Computed values

We ran PBEsol+DMFT on tetragonal Sr2RhCoSi2 (P-4m2) and found that its largest persistent d-electron local moment in the paramagnet is 0.067 Bohr magnetons, its maximum short-time (τ = 0) d-shell moment is 1.367 Bohr magnetons and its mass enhancement m*/m is 1.083.

We ran PBEsol+DMFT on mu-Mo6Co7 (+0.8% uniaxial strain along [0001]) and found that its largest persistent d-electron local moment in the paramagnet is 0.513 Bohr magnetons, its maximum short-time (τ = 0) d-shell moment is 1.803 Bohr magnetons and its mass enhancement m*/m is 1.430.

We ran PBEsol+DMFT on Zr4Ru (R-3m) and found that its largest persistent d-electron local moment in the paramagnet is 0.042 Bohr magnetons, its maximum short-time (τ = 0) d-shell moment is 1.501 Bohr magnetons and its mass enhancement m*/m is 1.014.

When orthorhombic CoSbTe (Pmn21) (on the lattice of IrSbTe) is calculated with PBEsol+DMFT, the largest persistent d-electron local moment in the paramagnet is 0.128 Bohr magnetons, the maximum short-time (τ = 0) d-shell moment is 1.385 Bohr magnetons and the mass enhancement m*/m is 1.353.

When tetragonal CaMnO2 (P4/mmm) (on the lattice of CaFeO2) is calculated with PBEsol+DMFT, the largest persistent d-electron local moment in the paramagnet is 4.467 Bohr magnetons and the maximum short-time (τ = 0) d-shell moment is 4.532 Bohr magnetons.

We ran PBEsol+DMFT on monoclinic CuAsSe4 (C2/m) and found that its largest persistent d-electron local moment in the paramagnet is 0.014 Bohr magnetons, its maximum short-time (τ = 0) d-shell moment is 0.472 Bohr magnetons and its mass enhancement m*/m is 1.004.

We ran PBEsol+DMFT on tetragonal Hf2Rh (I4/mmm) and found that its largest persistent d-electron local moment in the paramagnet is 0.073 Bohr magnetons, its maximum short-time (τ = 0) d-shell moment is 1.221 Bohr magnetons and its mass enhancement m*/m is 1.048.

When orthorhombic RuCo6Ni2 (Immm) is calculated with PBEsol+DMFT, the largest persistent d-electron local moment in the paramagnet is 0.924 Bohr magnetons, the maximum short-time (τ = 0) d-shell moment is 1.669 Bohr magnetons and the mass enhancement m*/m is 2.240.

We ran PBEsol+DMFT on rhombohedral SrFeSb2O6 (R3) (on the lattice of CaFeSb2O6) and found that its largest persistent d-electron local moment in the paramagnet is 3.843 Bohr magnetons and its maximum short-time (τ = 0) d-shell moment is 3.868 Bohr magnetons.

We ran PBEsol+DMFT on orthorhombic Co5Ge3 (Cmmm) (+1.2% biaxial strain in the (010) plane) and found that its largest persistent d-electron local moment in the paramagnet is 0.414 Bohr magnetons, its maximum short-time (τ = 0) d-shell moment is 1.443 Bohr magnetons and its mass enhancement m*/m is 1.620.

When triclinic ZnCuMo2O8 (P-1) (at 16 GPa) is calculated with PBEsol+DMFT, the largest persistent d-electron local moment in the paramagnet is 0.787 Bohr magnetons and the maximum short-time (τ = 0) d-shell moment is 0.924 Bohr magnetons.

When hexagonal Zr3Co2PdAl3 (P-62m) is calculated with PBEsol+DMFT, the largest persistent d-electron local moment in the paramagnet is 0.154 Bohr magnetons, the maximum short-time (τ = 0) d-shell moment is 1.450 Bohr magnetons and the mass enhancement m*/m is 1.173.